{"formula": "CoSbS3", "sg": "#12", "case": "two-dimensional structure, 1 layer", "xc": "r2SCAN+rVV10", "cleavage energy [J/m2]": 0.3}